Compound  Space group  Theory  Result
Zr₈Zn  I4/mmm  r2SCAN  unscreened free-electron (Drude) plasma energy 2.80 eV; lowest principal unscreened plasma frequency 2.75 eV; lowest plasmon energy 16.13 eV; −ε1/ε2 at 633 nm 0.40; total solar absorptance of an opaque surface 35 %; T_lum (film thickness 10 nm) 26 %
ZnIn14Ga  Cmmm  r2SCAN  unscreened free-electron (Drude) plasma energy 9.28 eV; lowest principal unscreened plasma frequency 8.89 eV; lowest plasmon energy 11.20 eV; −ε1/ε2 at 633 nm 2.7; total solar absorptance of an opaque surface 9 %; T_lum (film thickness 10 nm) 14 %
Hf6CN5  C2/m  r2SCAN  unscreened free-electron (Drude) plasma energy 6.48 eV; lowest principal unscreened plasma frequency 5.92 eV; lowest plasmon energy 3.12 eV; width Δ(ħω) of the transparency band above the plasmon 0.00 eV; −ε1/ε2 at 633 nm 6.0; total solar absorptance of an opaque surface 15 %
Zr12ZnAl3  P4/mmm  r2SCAN  unscreened free-electron (Drude) plasma energy 3.27 eV; lowest plasmon energy 16.11 eV; −ε1/ε2 at 633 nm 0.07; total solar absorptance of an opaque surface 38 %; T_lum (film thickness 10 nm) 20 %; hyperbolic window width 0.00 eV